DFT results

r2SCAN gives Sc4IrAg3 [R-3m, #166] an Ir-site V_zz of 8.59 ×10²¹ V/m², an electric field gradient asymmetry η at the iridium nucleus of 0.00, a magnitude of the Ir quadrupole coupling constant of 170 MHz and a highest-frequency Ir NQR line of 84.8 MHz.